At the DFT-r2SCAN level, Sr and Sn co-doped wurtzite GaN (8.33% and 8.33% of cation sites, respectively) (stress-free, Ga$_{40}$Sr$_{4}$Sn$_{4}$N$_{48}$ SQS supercell, one configuration) (remark: the same calculation in HSE06 missed its lab check) shows a computed band gap (counting any defect levels) of 1.24 eV.